Calculated properties

According to r²SCAN, near-interfacial V_O in an amorphous Al₂O₃/InGa₃Zn₂O₈ bilayer, both layers amorphous (1.2 Å into the amorphous Al2O3 from interface 1) (remark: one site in one model; shallow levels aren't counted; a nearby site is lower; a lower state of another sort isn't counted; includes a wider rearrangement of the stack; a lower structure may be missing) has a stable charge state across the a-InGa₃Zn₂O₈ band gap of 2 e.

According to LDA, wurtzite Al0.67Sc0.33N with Mg on 4.17% of the cation sites and Ti on 4.17% of the cation sites (stress-free, one quasi-random Al28Sc16Ti2Mg2N48 cell) (remark: the same calculation in HSE06 missed its lab check) has a calculated band gap (counting any defect levels) of 2.53 eV.

At the vdW-DF2 level, W(NtBu)2(NMe2)2 adsorbed on TiN(111), with a full layer of NH in the places of the next N (coverage 0.68 per nm², intact) (remark: not checked against measurements; an idealized termination) shows an energy of adsorption, negative when adsorption is favorable of -0.87 eV.

At the binary-encounter-Bethe (BEB) theory on Hartree-Fock orbitals with an ωB97M-V threshold level, gaseous CFCl3 (name: trichlorofluoromethane) (remark: not checked against measurements) shows a total EI cross section (12 eV) of 0.0330 Å², a total EI cross section (15 eV) of 0.837 Å², a total EI cross section (20 eV) of 3.12 Å², a total EI cross section (30 eV) of 6.69 Å², a total EI cross section (50 eV) of 9.98 Å² and a total EI cross section (70 eV) of 10.9 Å².